r2SCAN+rVV10 predicts that an antipolar Pbca ZrO2 (001) slab in vacuum (6 cation layers) (Miller indices on a 10.1 × 5.3 × 5.1 Å lattice, bare, 1 Ge dopant(s) on Zr sites per 53 Å², dopants in cation layer 2) (remark: not checked against measurements) has a mean effective coordination number of Ge of 4.8, a mean bond length of Ge of 1.834 Å, a mean Bader charge of Ge of 2.50 e and a mean change in the bond vectors far from the dopants of 0.02 Å.